SevenNet-0 (machine-learned potential) run on Mg5Se2Te3 (#8) finished: volume = 31 Å³/atom
PET-OMAD-S (machine-learned potential) run on Cd3Zn3STe5 (#8) finished: shear modulus (Hill average) = 17.84 GPa, Young's modulus (Hill average) = 47.44 GPa